First-principles data

GAM run on Al4CuIr2 (R-3m, No. 166) finished: density of states within about 0.2 eV of the Fermi level = 0.284 states/eV per atom